Calculated properties

bare W(110) versus amorphous Si3N4 with 4.3 NH2 and 4.3 NH per nm², initial uptake of tetrakis(dimethylamido)hafnium after the inhibitor iodoethane (100 Pa; a full layer wherever it stays), precursor at 10 Pa by transition-state theory on r²SCAN+rVV10 (no better than guessing on published processes) (remark: this method missed its lab check on sticking probabilities; first steps on ideal surfaces, not a film's selectivity; one patch of a glass that a learned potential made; the limits are for a further step that takes 1 s or no time; the slab has a lower form; this approach missed its lab check on selectivity; uptake on W(110) may be too high) -> lower limit of the common logarithm of the W(110)-to-Si₃N₄ uptake-rate ratio at 150 °C -14.7, lower limit of the common logarithm of the W(110)-to-Si₃N₄ uptake-rate ratio at 250 °C -12.3, lower limit of the common logarithm of the W(110)-to-Si₃N₄ uptake-rate ratio at 350 °C -10.4, upper end of the range of log10(rate on W(110) / rate on Si₃N₄) for uptake at 150 °C -10.6, upper end of the range of log10(rate on W(110) / rate on Si₃N₄) for uptake at 250 °C -9.0, upper end of the range of log10(rate on W(110) / rate on Si₃N₄) for uptake at 350 °C -7.7